First-principles data

At the r²SCAN with HSE06 band edges level, Br at the S position in AcSF in #129 (remark: Its formation energy is below zero at every Fermi level, so either the crystal takes up this defect in bulk, or a competing phase that would limit it isn't listed) shows a charge-state transition level (+/0) referenced to the VBM of 2.89 eV and a charge-state transition level (+/0) under the CBM of 0.02 eV.
According to r²SCAN+rVV10, the (001) surface plane of MgCdSe2 in #115 (top layer a half layer of Cd, then Se, from the bulk band edges) has an EA of 4.06 eV.
At the r2SCAN level, the (001) surface plane of Ca2ZnSi3 in #69 (top layer 2 Ca, then ZnSi and, on the other side, top layer ZnSi, then 2 Si) shows an averaged surface energy E_surf of 1.15 J/m² and an azimuthally averaged mean surface stress (tensile > 0) of 0.4 N/m.
At the r2SCAN level, the (100) surface plane of Pt2Al in #62 (top layer Pt, then Pt and Al) shows an outward displacement of the outermost Pt atoms relative to the slab centre of -0.16 Å.
According to r2SCAN, the (001) surface of V5Mo2 in C2/m (ending in half a plane of Mo over V) has a work function Φ of 3.66 eV.
According to r²SCAN with HSE06 band edges, a vacancy on the O sublattice in wolframite-type scandium orthotantalate (at (x, y, z) = (0.28, 0.39, 0.06), Wyckoff 4g) (remark: further charges may be stable) has a charge-state transition level (2+/+) referenced to the VBM of 3.65 eV, a charge-state transition level (2+/+) under the CBM of 2.15 eV, a charge-state transition level (+/0) referenced to the VBM of 3.99 eV, a charge-state transition level (+/0) under the CBM of 1.81 eV, a charge-state transition level (0/-) referenced to the VBM of 5.08 eV and a charge-state transition level (0/-) under the CBM of 0.72 eV.
At the r²SCAN+U level, the (100) surface plane of Ba3Ti4O9 in #5 (top layer O, then BaO, from the bulk band edges) shows an ionisation energy of 2.01 eV.
At the HSE06 level, a F–Y defect pair (F(O)–Y(Sn)) in alpha-tin(II) oxide in #129 (remark: F_O–Y_Sn(0) has rearranged away from the named sites; shallow levels aren't counted) shows a most negative stable charge state of 0 e.
According to r2SCAN, the (21-30) surface of 10H-ZnS in P63mc (ending in ZnS (out of Zn3S3) over half a plane of Zn4S4, Zn2S2 (out of Zn3S3) and Zn3S3) has an outward displacement of the outermost Zn atoms relative to the slab centre of -0.51 Å and an outward displacement of the outermost S atoms relative to the slab centre of 0.09 Å.
According to r2SCAN, the (110) surface plane of Ca2HfO4 in #55 (top layer Ca, then O, from the bulk band edges) has an ionisation energy of 4.41 eV.
At the r2SCAN level, the (10-11) surface plane of SrSbAsO6 in #149 (top layer O, then O and As, from the bulk band edges) shows an ionisation energy of 8.06 eV.
According to r²SCAN with HSE06 band edges, an Y-on-Ta antisite in tetragonal yttrium orthotantalate in #88 (growth conditions giving the lowest defect formation energy) (remark: further charges may be stable) has a defect formation enthalpy with the Fermi energy at midgap of -0.52 eV.
According to r2SCAN, Cu as a dilute alloying solute in Ti8ON7 in #225 (remark: it replaces Ti; with a chemical potential of -1.0 eV for the replaced atom) has an enthalpy of solution from the pure element of 3.16 eV.
At the r²SCAN with HSE06 band edges level, Pr at the Bi position in Bi3In5S12 in #12 (4i site at (0.32, 0, 0.77), under the growth conditions most favorable for the defect) shows a charge-state +2 formation energy (EF at the VB maximum) of -1.21 eV, a charge-state +1 formation energy (EF at the VB maximum) of -0.14 eV and a charge-state 0 formation energy (EF at the VB maximum) of 0.01 eV.
At the HSE06 level, a Na–vacancy defect pair (Na(Mg)–V(O)) in rock-salt magnesium monoxide shows a pair binding energy ((Na(Mg)–V(O))^{+} from Na(Mg)^{-} + V(O)^{2+}, isolated defects minus complex) of 1.31 eV, a pair binding energy ((Na(Mg)–V(O))^{0} from Na(Mg)^{-} + V(O)^{+}, isolated defects minus complex) of 0.73 eV and a pair binding energy ((Na(Mg)–V(O))^{-} from Na(Mg)^{-} + V(O)^{0}, isolated defects minus complex) of 0.07 eV.
According to HSE06, the (010) surface plane of CsAg3Se2 in #12 (top layer CsAg3Se2, then CsAg3Se2, from the bulk band edges) has an ionisation energy of 4.64 eV.
At the r²SCAN with HSE06 band edges level, a vacancy on the Rb sublattice in beta-RbSmMo2O8 (remark: further charges may be stable) shows a no. of unpaired electrons for defect charge 0 of 1 and a no. of unpaired electrons for defect charge -1 of 0.00.
According to r2SCAN, the (0001) surface plane of omega-hafnium metal (top layer a half layer of Hf, then 2 Hf) has an outward displacement of the outermost Hf atoms relative to the slab centre of -0.28 Å.
At the r²SCAN+rVV10 with HSE06 band edges level, N on S's site in Rb2Pt3S4 in Fmmm shows a no. of unpaired electrons for defect charge +1 of 0.00, a no. of unpaired electrons for defect charge 0 of 1 and a no. of unpaired electrons for defect charge -1 of 0.00.
At the r²SCAN+rVV10 level, YCuMnTe3 in #63 shows an E_exf of 17.2 meV Å⁻², a layer exfoliation energy (ΔE_exf) of 67 meV per atom, an ionisation energy I of the free-standing layer of 4.71 eV and a depth of the monolayer conduction band minimum below the vacuum level of 4.30 eV.
According to r²SCAN with HSE06 band edges, La at the Ta position in orthorhombic tritantalum pentanitride (Wyckoff site 8f, x = 0, y = 0.13, z = 0.56) has a charge-state transition level (4+/0) referenced to the VBM of 0.69 eV, a charge-state transition level (4+/0) under the CBM of 1.55 eV, a charge-state transition level (0/2-) referenced to the VBM of 1.33 eV and a charge-state transition level (0/2-) under the CBM of 0.90 eV.
According to r2SCAN, the (100) surface plane of K4SrU3O12 in #229 (top layer O, then SrU3O8, from the bulk band edges) has an ionisation energy of 5.68 eV.
At the r2SCAN level, the (110) surface plane of PrTi2Al20 in #227 (top layer 1.5 Al (out of 5 Al), then a half layer of TiAl, 2 Al, 3.5 Al (out of 5 Al) and PrTiAl5) shows an outward displacement of the outermost Al atoms relative to the slab centre of -0.19 Å.
At the r²SCAN+rVV10 level, the (100) surface plane of Ba2SnSbSe5 in #36 (top layer Ba2SnSbSe5, then Ba2SnSbSe5) shows an outward displacement of the outermost Sb atoms relative to the slab centre of -0.47 Å and an outward displacement of the outermost Sn atoms relative to the slab centre of 0.15 Å.